Calculated properties

Within HSE06 hybrid DFT, Gd on Zn's site in MgZnO2 (Pmc21) (an ordered alloy) (remark: a further charge may be stable; this method missed its lab check) is found to have a highest thermodynamically stable charge state of 1 e and a lowest stable defect charge state of 0.00 e. Within RPBE//rev-vdW-DF2, the dissociation of adsorbed CH₂C(O)CCHCHC into adsorbed CHC(O)CCHCHC and H on Pt(111) is found to have a forward barrier E_a,fwd, referenced to the adsorbed reactant of 0.62 eV. Within PBEsol ΔSCF on r²SCAN+rVV10 geometries, a surface O atom (bonded to Ir, and to Ti of the adsorbate; 0.8 Å above the adsorbate-free surface's top heavy atom) beside intact adsorbed TiI4 on Ir(111), with a quarter layer of O in fcc hollows (2×2) (coverage 0.98 per nm²) (remark: its lab check passed, but had no case like this; at best metastable, as a reacted form is lower; a bond of the surface opens) is found to have a binding energy of the O 1s photoemission line (zero at the Fermi level, calibrated using one measured line) of 529.71 eV. A Ga atom (with a share of the trapped electrons; neighbours O at 1.85, 1.87 and 1.89 Å; nearest metal In at 2.79 Å; 1.69 Å from the defect) at an O vacancy (charge 0; the missing O was bonded to 2 In and 1 Ga; nearest metals In at 1.6 Å, Ga at 1.7 Å, In at 2.6 Å, In at 3.3 Å and In at 3.6 Å) in In-Ga-O in the amorphous phase (In:Ga at. ratio 2:1) was studied in r2SCAN meta-GGA (remark: a learned potential made the glass), where its s-electron gain inside the atomic sphere vs. the same atom with no defect equals 0.07. Within r2SCAN meta-GGA, an O atom (bonded to 2 In and 2 Zn; 3.48 Å from the defect) at an O vacancy (charge +2; the missing O was bonded to 1 In and 3 Zn; nearest metals Zn at 2.5 Å, In at 2.8 Å, Zn at 2.9 Å, Zn at 3.0 Å and Zn at 3.1 Å) in In-Zn-O in the amorphous phase (In:Zn at. ratio 1:2) (remark: not checked against measurements; a learned potential made the glass; without the cell's charged background, about 0.2 eV higher per unit of positive charge; with the core hole its sign may differ) is found to have an initial-state oxygen 1s core-electron binding energy minus its mean value in the film without defects of 0.34 eV and an initial-state O 1s core-level binding energy shift relative to the same atom in the defect-free structure of 0.23 eV. The Ge–Ge complex (GeLa–GeLa) in hexagonal lanthanum oxide (energetically preferred configuration in each charge state) was studied in DD-r²SCAN (remark: not checked against measurements), where its V_rel (q = 0) equals -5.8 Å³, its slope of the defect formation energy versus biaxial strain in the (001) plane (tensile positive) for charge state 0 equals 340 meV/%, its minimum ∂E_form/∂ε over orientations, uniaxial tension along [100] with lateral relaxation, charge state 0 equals 37 meV/% and its highest slope of formation energy vs. tensile strain among defect orientations, uniaxial stress along [100], charge 0 equals 80 meV/%. A C atom (in C5H12CuNO; bonded to 3 H and N; 1.3 Å above the adsorbate-free surface's top heavy atom) of the adsorbed product of the step O-H* + Cu(dmap)2 → O-Cu(dmap)* + Hdmap (dmap = 1-dimethylamino-2-propoxo) on (101) face of alpha-cristobalite SiO₂ carrying 4.9 hydroxyls per square nanometre as single silanols (adsorbed at a surface density of 0.61 × 10¹⁴ per cm²) was studied in PBEsol ΔSCF on r²SCAN+rVV10 geometries (remark: not checked against measurements; the product may have lower forms), where its XPS chemical shift of C 1s vs. C bonded to 4 H in CH₄(g) equals 0.86 eV. Within HISS + one-dimensional multiphonon theory with HSE06 coupling, B on Si's site next to Mg on Si's site in 4H-SiC (P63mc) (on the quasi-cubic site of Si and the quasi-cubic site of Si, net spin 1 μB at charge -2 and 0 μB at charge -3, in a metastable form at charge -3) (remark: the pair isn't bound at some charges; such values missed their lab check badly, and real capture can be far faster) is found to have an electron capture cross section by direct multiphonon emission at 300 K for the defect in charge state -2 of 5.2e-21 cm². Within harmonic transition-state theory on optB88-vdW//rev-vdW-DF2, PO_ads → O_ads + P_ads on the (100) surface of rhodium (remark: the same calculation in rev-vdW-DF2 missed its lab check on barriers) is found to have a log10(k_f/s⁻¹) at 200 °C of -3.3, a log10(k_f/s⁻¹) at 300 °C of -0.5, a log10(k_f/s⁻¹) at 400 °C of 1.5 and a log₁₀(k_−1/s⁻¹), reverse step, per site with θ = 1 for each reacting adsorbate, T = 300 °C of -0.3. An In atom (bonded to 5 O at 2.06 to 2.28 Å) in In-Zn-O in the amorphous phase (In:Zn at. ratio 2:1) (quenched structure 5, no defects) was studied in r²SCAN with semicore states (remark: such values missed their lab check, which had only other elements; a learned potential made the glass), where its nuclear quadrupole interaction constant C_Q(¹¹⁵In) equals -233 MHz. Within r2SCAN meta-GGA, interstitial Co in cubic Y2O3 (Ia-3) (in the lowest form on its migration path) (remark: the supercell may bias an open shell's anisotropy; not checked against measurements) is found to have a lowest principal value of the elastic dipole tensor for q = +1, E_F = E_VBM (positive = expansive) of 2.5 eV, a middle eigenvalue of the elastic dipole tensor, charge state +1, E_F at the valence band maximum (positive for lattice expansion) of 2.5 eV and a highest principal component of the elastic dipole tensor, P_max (charge state +1, Fermi level at the valence band maximum, positive for expansion of the host) of 7.0 eV. An H atom (of a hydroxyl; nearest O at 0.980 and 1.84 Å; its O has Zn at 1.88 Å (which has 4 O), In at 2.11 Å (6 O)) at interstitial H (charge -1; as a hydroxyl; nearest metals Zn at 2.3 Å, Ga at 2.5 Å, In at 2.7 Å, In at 3.0 Å and Ga at 3.1 Å) in amorphous In-Ga-Zn oxide (In:Ga:Zn = 2:3:1) was studied in r2SCAN meta-GGA (remark: such values missed their lab check, which had only other elements; a learned potential made the glass; it may ionize in a larger cell; metals trap two of the electrons, and in HSE06 such forms are almost never as stable as charge +1; includes a lasting rearrangement of the glass), where its ²H quadrupole coupling C_Q (eQV_zz/h) equals 0.246 MHz and its η_Q equals 0.07. an orthorhombic (Pca2_1) HfO₂(001) ferroelectric capacitor with Mo(110) electrodes at zero bias (8 cation planes thick, bcc Mo strained to fit the film, abrupt single-domain model, polarization counted from cubic fluorite, with 1 O added for each outermost cation at its top interface, at the top electrode) was studied in TASK on r²SCAN+rVV10 geometries (remark: the same calculation in r2SCAN+rVV10 missed its lab check; includes any change in the interface's bonding), where its ΔΦ_B for electrons (P away from electrode − P toward electrode) equals 0.52 eV. Within LC-ωPBE-D3(BJ)/SMD//B3LYP-D4, the aqueous cleavage of the Si-O bond of Si(CH2CH2CF3)(CH3)2-OSiH3 (a cluster model of a silylated oxide or low-k film) by water (helped by H3PO4) (3 further explicit waters, etchant at 1 mol/L, direct path with no adduct) (remark: this method missed its lab check) is found to have a Δ‡G at 25 °C (greatest increase from the reactants or any preceding local minimum) of 104.2 kJ mol⁻¹ and a per-bond log10 TST rate (rate in s⁻¹) for 1 M etchant at T = 25 °C of -5.5. Within HSE06 hybrid DFT, the N–Al complex (NO–AlSi) in zircon-type hafnium silicate (charge +1, spin 1/2, about C1 symmetry, nucleus: Si with 4 O at 1.60 to 1.75 Å, 2.55 Å from the atom with the most spin) (remark: this charge is never the stable one; the isotropic part lacks core polarization) is found to have a smallest-magnitude principal value of the ²⁹Si hyperfine tensor of -21.5 MHz, a middle principal silicon-29 HFC value by magnitude of -22.4 MHz and a largest-magnitude principal value of the ²⁹Si hyperfine tensor of -31.4 MHz. SiH₃CH₃* dissociation to SiH₂CH₃* + H* on the (110) face of Si-terminated Mo₃Si carrying 7.4 CH₃ per nm² (supercell area of 1.35 nm²) was studied in RPBE//rev-vdW-DF2 (remark: the layer rearranges into a higher form than its reference, and a lower one may exist; the layer has a lower arrangement that the search missed; the reactant is unbound in this method, so this means little), where its forward barrier E_a,fwd, referenced to the adsorbed reactant equals 0.26 eV. Within ωB97M-V//r²SCAN+rVV10, the reaction I* + H* → HI(g) (recombinative desorption) at the two atoms of one dimer (Si-I and Ge-H) on 2×1-reconstructed Si(001), otherwise H-terminated (2.36 nm² supercell) (remark: r2SCAN+rVV10 missed its lab check on barriers; a lower path may exist; no saddle was found) is found to have a forward activation energy of 2.91 eV. Within HSE06 hybrid DFT, the Si–Ge complex (SiZr–GeZr) in m-zirconia (charge +1, spin 1/2, about C1 symmetry, nucleus: O with 3 Zr at 2.12 to 2.25 Å and 1 O at 2.14 Å, with the most spin) is found to have a smallest-magnitude principal value of the ¹⁷O hyperfine tensor of 12.5 MHz, an intermediate-magnitude principal value of the ¹⁷O hyperfine tensor of 13.2 MHz, a ¹⁷O HFC principal value A_ii (greatest in magnitude) of -263 MHz and a core correction A_1c to the ¹⁷O Fermi-contact hyperfine coupling of 79.1 MHz. perovskite BaTiO3 with 1 Zn for Ti and 2 Ta for Ti in 8 formula units (lowest arrangement found, stress-free, space group Cm, pseudocubic axes a ≤ b ≤ c) was studied in DFT-LDA (remark: not checked against measurements; includes local shifts around the defects), where its site-averaged Ti polar displacement δ_a equals 0.074 Å, its average Ti polar off-centering along b equals 0.074 Å and its c component of the average Ti polar displacement equals 0.055 Å. layered hexagonal (held flat) Al0.67Sc0.33N with C on 4.17% of the anion sites and O on 4.17% of the anion sites (relaxed lattice parameters and positions (zero stress), one Al₃₂Sc₁₆C₂N₄₄O₂ SQS, no configurational averaging) was studied in DFT-LDA (remark: not checked against measurements), where its E − E_wz equals 45.6 meV per formula unit. Within HISS, Te on O's site in alpha-Al2O3 (R-3c) (net spin 1 μB at charge -1 and 0 μB at charge -2) (remark: one charge is never the lowest (negative U); such values missed their lab check) is found to have a PL band width W(0 K) for hole capture by the -2 state of 0.89 eV. Within RPBE//rev-vdW-DF2, the reaction ZrF₄* + AlCl₂* → AlCl₂F* + ZrF₃* on Al-terminated D023-ZrAl₃(110) is found to have an activation energy E_a (reference: reactants adsorbed separately) of 0.68 eV. Within PBEsol at r²SCAN's lattice, the Si–O complex (SiB–ON) in c-boron nitride (charge state 0, Cs symmetry) is found to have an average O–B bond length over 2 bonds to the defect O of 1.436 Å and a Si–O bond length at the defect of 1.693 Å. The band of the Hf-F stretch of F bonded to Hf and Mo (mixed with the Hf-F stretch of F bonded to two Hf; the 3rd highest in wavenumber of 3 such; one mode per cell) at the reacting site after the step MoF6 → MoF5* + F* on bare (1̄11) surface of monoclinic HfO₂ (1.3 nm² surface cell) was studied in rev-vdW-DF2 (remark: other bonds also changed, which the equation doesn't show; the product may have lower forms), where its bond length averaged over the stretching bonds equals 2.104 Å. Within DFT-LDA, Gd-doped, O-deficient tetragonal Hf₀.₇₅Zr₀.₂₅O₂ (P42/nmc) with Gd on 6.25% of cation sites and compensating vacancies on 1.56% of O sites (relaxed lattice parameters and positions (zero stress), one Hf₂₃Zr₇Gd₂O₆₃ SQS, no configurational averaging) (remark: not checked against measurements; 4f levels left out) is found to have a calculated band gap E_g (counting any defect levels) of 4.13 eV. Substitutional Cr on the Mo site (CrMo) in MoP (molybdenum phosphide) (P6̄m2, No. 187) was studied in r2SCAN meta-GGA, where its q_Bader(Cr) equals 0.88 e, its atomic magnetic moment of chromium equals 0.68 μB, its V_rel equals -3.7 Å³ and its nearest Cr–P separation equals 2.40 Å. the gas-phase ligand exchange SiBr4 + SiH(CH3)3 → SiHBr3 + SiBr(CH3)3 was studied in CCSD(T)//ωB97X-D3(BJ) (remark: not checked against measurements), where its enthalpy of reaction at 298 K equals -31.8 kJ mol⁻¹. Within r²SCAN with a full core hole, an O atom (neighbours Ga at 1.85 Å (which has 4 O), In at 2.11 Å (5 O), In at 2.12 Å (6 O)) in low-density amorphous InGaZnO₄ (4.75 g/cm³) (undefected host, quenched structure no. 8, broadening width 1 eV, energies corrected to reproduce the experimental peak in ZnO) (remark: such values missed their lab check; a learned potential made the glass) is found to have a X-ray absorption onset E_onset at the O K edge (0.25 Mb criterion) of 531.73 eV, a normalized first moment of the O K-edge XAS spectrum over 528–548 eV of 538.47 eV, an energy of the 1st of 3 peaks in the oxygen K-edge X-ray absorption spectrum of 533.6 eV, an O K-edge XAS peak position (peak 2 of 3) of 536.1 eV and an oxygen K-edge NEXAFS peak position (3rd peak out of 3) of 542.0 eV. the reaction Ni(acac)2* → Ni(CH3C(O)CHC(CH2)O)(acac)* + H* on Ni/Si-terminated NiSi(111) precovered with 5.2 Cl per nm² (1.54 nm² cell, acac: acetylacetonate) was studied in optB88-vdW//rev-vdW-DF2 (remark: the same calculation in rev-vdW-DF2 missed its lab check on clean surfaces' barriers; the layer rearranges into a higher form than its reference, and a lower one may exist; the search may have missed a lower arrangement of the layer; any barrier to entering the layer is left out), where its transition-state energy relative to the gas-phase reactant equals -0.10 eV. Substitutional Ru on the Mg site (RuMg) in ordered Mg₀.₇₅Cd₀.₂₅Te (P4̄3m, No. 215) (chemically ordered alloy, elemental reservoirs (Δμ_i = 0 for all species)) was studied in r²SCAN+rVV10 with HSE06 band edges (remark: not checked against measurements), where its defect formation energy E^f for a mid-gap Fermi level equals 4.21 eV and its energetically most favorable charge state, Fermi level halfway between VBM and CBM equals 0.00 e. One impact of a neutral 35 eV Ar atom on restructured amorphous Si₃N₄ with fluorine and NH (perpendicular incidence, impact site 0.1 Å from the centre of the largest hollow among the top atoms, path missing H (1.7 Å below the top) by 0.24 Å and N (2.5 Å below the top) by 0.37 Å, slab temperature 0 K, depth origin at the host's highest atom, increasing downward) was studied in r²SCAN molecular dynamics (remark: one trajectory, not a mean; a learned potential made the glass), where its projectile's kinetic energy 1 fs into the simulation equals 35.05 eV, its projectile's kinetic energy 6 fs into the simulation equals 34.97 eV, its projectile's kinetic energy 11 fs into the simulation equals 33.83 eV, its projectile's kinetic energy 16 fs into the simulation equals 27.71 eV, its projectile's kinetic energy 21.5 fs into the simulation equals 15.73 eV and its projectile's kinetic energy 22.5 fs into the simulation equals 13.72 eV. Within r²SCAN-D4/SMD//B3LYP-D4, water-induced Si–O bond rupture in a low-κ organosilicate modeled as a Si(CH₃)₂F-OSiH₃ cluster in aqueous solution (3 additional explicit water molecules, pure water, associative mechanism) (remark: this method missed its lab check) is found to have a Δ‡G at 25 °C (greatest increase from the reactants or any preceding local minimum) of 87.0 kJ mol⁻¹ and a log10 of the pseudo-first-order Eyring rate constant per bond in s⁻¹ at 25 °C in pure water of -2.4.